First-principles data

According to PET-MAD-S 1.6 (machine-learned potential), In4GaAlSb6 (space group P3m1) has an elastic constant C44 of 17.82 GPa, a Poisson's ratio from the Hill-averaged bulk and shear moduli of 0.285, a calculated Vickers hardness (empirical relation) of 3.400 GPa, a longitudinal sound speed in the polycrystalline material of 3.729 km/s, a v_t (polycrystal) of 2.043 km/s and an elastic Debye temperature θ_D of 211.4 K.
According to PET-OMat-S (machine-learned potential), Hf1 N4 Nb1 Ta1 Ti1 (space group P2/m) has an average volume per atom of 10.8 Å³ per atom.
At the GGA-PBEsol level, GeSi3 (space group P3m1) shows an average volume per atom of 20.6 Å³ per atom.
At the GGA-PBE level, Ag2 Nb1 O6 Ta1 (space group R3) (remark: doubtful: it includes the strain energy of another functional's geometry) shows a ΔE_f of -1.93 eV/atom.
At the GLLB-SC level, Al1 Ga2 O6 Sc1 (space group R3) ([0001] axis strained by +2.4%, remaining dimensions unchanged) shows a calculated VBM–CBM gap of 6.65 eV.
At the GGA-PBE level, Co1 Cu1 Ga1 Ni1 (space group F-43m) shows an electronic DOS in a window of about ±0.2 eV centered on the Fermi energy of 1.198 states/eV per atom, an average band velocity magnitude at E_F of 2.341 10⁵ m/s, a degree of spin polarisation around E_F of -55.98 % and a largest local spin magnetic moment μ_spin of 0.775 Bohr magnetons.
At the HSE06@PBE level, Hf1 O6 Zr2 (space group I4/mmm) shows a calculated lowest direct band-gap energy E_dir of 5.587 eV.
At the PET-OMAD-S (machine-learned potential) level, Sc2AlGaO6 (space group R3) (+1.2% biaxial strain in the (0001) plane) shows an E_strain of 3.883 meV per atom and an average in-plane stress (σ_xx + σ_yy)/2 (tensile > 0) of 4.952 GPa.
According to GGA-PBEsol, Ge6 Si3 Sn1 (space group Cm) has a cell length a of 13.31 Å, a unit-cell edge length b of 4.013 Å, a unit-cell parameter c of 9.850 Å, a theoretical density of 4.633 g cm⁻³, a nearest-neighbor distance averaged over all atoms of 2.424 Å and an interaxial angle β in the conventional cell of 119.5 degrees.
According to r²SCAN+D3(BJ), Bi4 S3 Te3 (space group C2/m) (pressure: 3 GPa) has a cell length a of 19.95 Å, a unit-cell edge length b of 4.131 Å, a unit-cell parameter c of 7.040 Å, a theoretical density of 7.554 g cm⁻³ and a nearest-neighbor distance averaged over all atoms of 2.829 Å.
According to PET-MAD-S 1.6 (machine-learned potential), Cd1 Pb5 Te6 (space group C2/m) has an average volume per atom of 33.9 Å³ per atom.
According to GGA-PBE, BaSrZn2Ge2 (space group P-6m2) has a cell length a of 4.388 Å, a unit-cell parameter c of 9.629 Å, a theoretical density of 5.180 g cm⁻³ and a nearest-neighbor distance averaged over all atoms of 2.848 Å.